a-SiO2 (4.1 OH/nm²), band of the Si-O stretch of O bonded to Mo and Si (mixed with the antisymmetric Mo-O stretch of O bonded to Mo and Si; one mode per cell) at the reacting site after the step O-H* + O-MoOCl3* → (O)2MoOCl2* + HCl (earlier: MoOCl4 binds at O-H and loses Cl as HCl), 1.5 nm² surface cell by rev-vdW-DF2 (remark: one small patch, and a learned potential made the glass; the product may have lower forms) => mean internuclear distance r of the bonds taking part in the stretch 1.648 Å